Simulation summary

According to r2SCAN+rVV10, C11H10Cl2N2NiO (space group P-1) has a carbon 2p occupation number per atom of 2.7, a centroid of the occupied C 2p PDOS (E_VBM = 0) of -5.47 eV, an oxygen 2p occupation number per atom of 4.1, a centroid of the occupied O 2p PDOS (E_VBM = 0) of -5.59 eV, a chlorine 3p occupation number per atom of 5.6 and a centroid of the occupied Cl 3p PDOS (E_VBM = 0) of -2.29 eV.

According to r2SCAN meta-GGA, In2Ga9Al (space group P4/mmm, tetragonal) has an indium 5s occupation number per atom of 1.2, an occupied In 5s band center relative to the Fermi level of -4.58 eV, an indium 5p occupation number per atom of 1.6, an occupied In 5p band center relative to the Fermi level of -3.74 eV, a gallium 4s occupation number per atom of 1.2 and an occupied Ga 4s band center relative to the Fermi level of -5.54 eV.

According to r2SCAN meta-GGA, ScHfZrAl (space group Pmmm) has a scandium 3d occupation number per atom of 1.9, an occupied Sc 3d band center relative to the Fermi level of -1.36 eV, a hafnium 5d occupation number per atom of 3.1, an occupied Hf 5d band center relative to the Fermi level of -1.48 eV, a zirconium 4d occupation number per atom of 3.2 and an occupied Zr 4d band center relative to the Fermi level of -1.47 eV.

According to r2SCAN meta-GGA, Ag2Cr3NbS8 (space group P2221, orthorhombic) has a silver 4d occupation number per atom of 9.7, a centroid of the occupied Ag 4d PDOS (E_VBM = 0) of -3.74 eV, a chromium 3d occupation number per atom of 4.7, a centroid of the occupied Cr 3d PDOS (E_VBM = 0) of -2.41 eV, a niobium 4d occupation number per atom of 3.7 and a sulfur 3p occupation number per atom of 4.7.

According to r2SCAN+rVV10, Ba5GaAt5 (space group C2/m, monoclinic) has a barium 5p occupation number per atom of 5.9, an occupied Ba 5p band center relative to the Fermi level of -14.85 eV, a gallium 4s occupation number per atom of 1.6, an occupied Ga 4s band center relative to the Fermi level of -4.99 eV, a gallium 4p occupation number per atom of 4.0 and an occupied Ga 4p band center relative to the Fermi level of -0.38 eV.

According to r2SCAN meta-GGA, La8Cu3O16 (space group P1, triclinic) has an oxygen 2p occupation number per atom of 4.8 and a centroid of the occupied O 2p PDOS (E_VBM = 0) of -2.66 eV.

According to r2SCAN meta-GGA, Y2IrAuGa4 (space group Amm2, orthorhombic) has an yttrium 4d occupation number per atom of 2.1, an occupied Y 4d band center relative to the Fermi level of -2.66 eV, an iridium 5d occupation number per atom of 8.0, an occupied Ir 5d band center relative to the Fermi level of -2.56 eV, a gold 5d occupation number per atom of 9.4 and an occupied Au 5d band center relative to the Fermi level of -5.55 eV.

According to r2SCAN meta-GGA, Sr2NiAu (space group Amm2) has a nickel 3d occupation number per atom of 9.2, an occupied Ni 3d band center relative to the Fermi level of -1.04 eV, a gold 5d occupation number per atom of 9.8 and an occupied Au 5d band center relative to the Fermi level of -4.86 eV.

According to r2SCAN meta-GGA, Pt2ZrGe (space group Cmcm, orthorhombic) has a platinum 5d occupation number per atom of 8.9, an occupied Pt 5d band center relative to the Fermi level of -4.17 eV, a zirconium 4d occupation number per atom of 2.9, an occupied Zr 4d band center relative to the Fermi level of -3.14 eV, a germanium 4s occupation number per atom of 1.4 and an occupied Ge 4s band center relative to the Fermi level of -10.12 eV.

At the r2SCAN meta-GGA level, La5Cu2Au5 (space group C2/m, monoclinic) shows a gold 5d occupation number per atom of 9.6 and an occupied Au 5d band center relative to the Fermi level of -5.04 eV.

According to r2SCAN meta-GGA, Sr2Mg3Zn4Al (space group P-4m2, tetragonal) has a zinc 3d occupation number per atom of 10, an occupied Zn 3d band center relative to the Fermi level of -7.36 eV, an aluminum 3p occupation number per atom of 3.5 and an occupied Al 3p band center relative to the Fermi level of -2.13 eV.

At the r2SCAN+U level, Sr2MnGaO5 (space group Ima2) shows a manganese 3d occupation number per atom of 4.9, a centroid of the occupied Mn 3d PDOS (E_VBM = 0) of -3.37 eV, a gallium 4s occupation number per atom of 0.5, a centroid of the occupied Ga 4s PDOS (E_VBM = 0) of -5.32 eV, a gallium 4p occupation number per atom of 0.8 and a centroid of the occupied Ga 4p PDOS (E_VBM = 0) of -2.94 eV.

According to r2SCAN meta-GGA, Ni4Pt (space group Imma, orthorhombic) has a nickel 3d occupation number per atom of 8.8, an occupied Ni 3d band center relative to the Fermi level of -2.18 eV, a platinum 5d occupation number per atom of 9.1 and an occupied Pt 5d band center relative to the Fermi level of -3.96 eV.

At the r2SCAN+U level, Li2NpPuF8 (space group I-4, tetragonal) shows a plutonium 5f occupation number per atom of 5.2, a centroid of the occupied Pu 5f PDOS (E_VBM = 0) of -1.00 eV, a fluorine 2p occupation number per atom of 5.6 and a centroid of the occupied F 2p PDOS (E_VBM = 0) of -5.81 eV.

At the r2SCAN+rVV10 level, C5H8CuO5 (space group P21/c) shows an oxygen 2p occupation number per atom of 4.8 and a centroid of the occupied O 2p PDOS (E_VBM = 0) of -4.19 eV.

At the r2SCAN+U level, KPbCeBr6 (space group P-31c, trigonal) shows a potassium 3p occupation number per atom of 6.0, a centroid of the occupied K 3p PDOS (E_VBM = 0) of -13.12 eV, a lead 6s occupation number per atom of 2.0, a centroid of the occupied Pb 6s PDOS (E_VBM = 0) of -7.06 eV, a lead 6p occupation number per atom of 1.3 and a cerium 5d occupation number per atom of 1.6.

At the r2SCAN meta-GGA level, MnNi4In (space group F-43m) shows an indium 5p occupation number per atom of 2.6 and an occupied In 5p band center relative to the Fermi level of -4.18 eV.

At the r2SCAN+rVV10 level, La6RhBr10 (space group P-1, triclinic) shows a lanthanum 5d occupation number per atom of 1.8, a centroid of the occupied La 5d PDOS (E_VBM = 0) of -3.25 eV, a lanthanum 4f occupation number per atom of 0.2, a centroid of the occupied La 4f PDOS (E_VBM = 0) of -3.16 eV, a rhodium 4d occupation number per atom of 8.0 and a centroid of the occupied Rh 4d PDOS (E_VBM = 0) of -3.09 eV.

According to r2SCAN meta-GGA, AgZn5Ga2 (space group I4/mmm) has a gallium 4p occupation number per atom of 2.9 and an occupied Ga 4p band center relative to the Fermi level of -4.33 eV.

At the r2SCAN meta-GGA level, Sc4InC2S (space group P-6m2, hexagonal) shows a scandium 3d occupation number per atom of 1.7, an occupied Sc 3d band center relative to the Fermi level of -2.46 eV, an indium 5s occupation number per atom of 1.3, an occupied In 5s band center relative to the Fermi level of -4.79 eV, an indium 5p occupation number per atom of 2.3 and an occupied In 5p band center relative to the Fermi level of -1.74 eV.

According to r2SCAN+rVV10, KC2O4N5·2H2O (space group P1, triclinic) has a nitrogen 2p occupation number per atom of 2.9, a centroid of the occupied N 2p PDOS (E_VBM = 0) of -4.47 eV, a hydrogen 1s occupation number per atom of 0.4 and a centroid of the occupied H 1s PDOS (E_VBM = 0) of -5.66 eV.

According to r2SCAN+rVV10, Cs3KAu2H6 (space group P-3m1, trigonal) has a hydrogen 1s occupation number per atom of 1.5 and a centroid of the occupied H 1s PDOS (E_VBM = 0) of -2.84 eV.

According to r2SCAN meta-GGA, Li2CaCdSb2 (space group Pmc21, orthorhombic) has a cadmium 4d occupation number per atom of 10, a centroid of the occupied Cd 4d PDOS (E_VBM = 0) of -9.19 eV, an antimony 5s occupation number per atom of 1.7, a centroid of the occupied Sb 5s PDOS (E_VBM = 0) of -9.07 eV, an antimony 5p occupation number per atom of 4.8 and a centroid of the occupied Sb 5p PDOS (E_VBM = 0) of -2.02 eV.

According to r2SCAN meta-GGA, NaAuSe2 (space group P21/c, monoclinic) has a gold 5d occupation number per atom of 9.2, a centroid of the occupied Au 5d PDOS (E_VBM = 0) of -4.12 eV, a selenium 4p occupation number per atom of 4.7 and a centroid of the occupied Se 4p PDOS (E_VBM = 0) of -2.07 eV.

According to r2SCAN meta-GGA, Y2NiIr4Si3 (space group P-4m2, tetragonal) has a silicon 3p occupation number per atom of 2.8 and an occupied Si 3p band center relative to the Fermi level of -4.47 eV.

At the r2SCAN+rVV10 level, C12H8N4NiO2 (space group P21/c, monoclinic) shows a nitrogen 2p occupation number per atom of 3.3, a centroid of the occupied N 2p PDOS (E_VBM = 0) of -4.90 eV, a hydrogen 1s occupation number per atom of 0.6 and a centroid of the occupied H 1s PDOS (E_VBM = 0) of -6.72 eV.

According to r2SCAN meta-GGA, VNi2Ir8 (space group C2/m, monoclinic) has a vanadium 3d occupation number per atom of 3.8, an occupied V 3d band center relative to the Fermi level of -2.62 eV, a nickel 3d occupation number per atom of 8.8, an occupied Ni 3d band center relative to the Fermi level of -1.91 eV, an iridium 5d occupation number per atom of 7.9 and an occupied Ir 5d band center relative to the Fermi level of -3.82 eV.

At the r2SCAN+rVV10 level, Nb3TeBr3Cl4 (space group P3m1, trigonal) shows a niobium 4d occupation number per atom of 4.0, a centroid of the occupied Nb 4d PDOS (E_VBM = 0) of -2.52 eV, a tellurium 5s occupation number per atom of 1.8, a centroid of the occupied Te 5s PDOS (E_VBM = 0) of -10.66 eV, a tellurium 5p occupation number per atom of 4.0 and a centroid of the occupied Te 5p PDOS (E_VBM = 0) of -2.16 eV.

According to r2SCAN meta-GGA, ScNbO4 (space group C2/m, monoclinic) has a scandium 3d occupation number per atom of 1.1, a centroid of the occupied Sc 3d PDOS (E_VBM = 0) of -2.37 eV, a niobium 4d occupation number per atom of 2.5, a centroid of the occupied Nb 4d PDOS (E_VBM = 0) of -3.18 eV, an oxygen 2p occupation number per atom of 4.9 and a centroid of the occupied O 2p PDOS (E_VBM = 0) of -1.86 eV.

At the r2SCAN meta-GGA level, HfZr2TaN (space group P4/mmm, tetragonal) shows a hafnium 5d occupation number per atom of 2.8, an occupied Hf 5d band center relative to the Fermi level of -2.12 eV, a zirconium 4d occupation number per atom of 2.9, an occupied Zr 4d band center relative to the Fermi level of -1.97 eV, a tantalum 5d occupation number per atom of 3.9 and an occupied Ta 5d band center relative to the Fermi level of -1.24 eV.

According to r2SCAN meta-GGA, Hf3Fe8Ge (space group R3m, rhombohedral) has a germanium 4p occupation number per atom of 3.2 and an occupied Ge 4p band center relative to the Fermi level of -3.83 eV.

According to r2SCAN meta-GGA, YIrPtGe2 (space group P4/nmm, tetragonal) has an yttrium 4d occupation number per atom of 2.0, an occupied Y 4d band center relative to the Fermi level of -2.94 eV, an iridium 5d occupation number per atom of 8.1, an occupied Ir 5d band center relative to the Fermi level of -3.30 eV, a platinum 5d occupation number per atom of 9.0 and an occupied Pt 5d band center relative to the Fermi level of -4.29 eV.